DFT results

polar o-phase (Pca21) Hf0.5Zr0.5O2 (111) film with 10 layers of metal ions and vacuum on both sides, P along c, Hf and Zr ordered on alternate planes, F⁻ adsorption on the positive side and F-for-O substitution on the negative side, 1 of each per 45 Å²; r2SCAN+rVV10 (remark: not checked against measurements); polar displacement in the film's middle as a share of the bulk's (along the bulk's direction): 104 %; polar displacement of the cations relative to the anions in the film's middle (in-plane magnitude): 0.242 Å; polar displacement of the cations relative to the anions in the film's middle (toward the positive face): 0.177 Å